Computed values

Within r2SCAN, ZnNaAs in #29 is found to have a volume of 22.7 Å³/atom.
Within r2SCAN+rVV10, TcMo2KTe3 in #11 is found to have a volume of 25.9 Å³/atom.
Tl2YO in #129 was studied in r2SCAN, where its volume equals 22.2 Å³/atom.
GaCsH4 in #160 was studied in r2SCAN, where its volume equals 20.1 Å³/atom.
Within r2SCAN, Y2Po3O9 in #5 is found to have a volume of 14.7 Å³/atom.
BeKSb in #194 was studied in r2SCAN, where its volume equals 27.7 Å³/atom.
YCaSi2 in #38 was studied in r2SCAN, where its volume equals 22.5 Å³/atom.
Within r2SCAN, Ba9Nb2O24P4 in #164 is found to have a volume of 15.6 Å³/atom.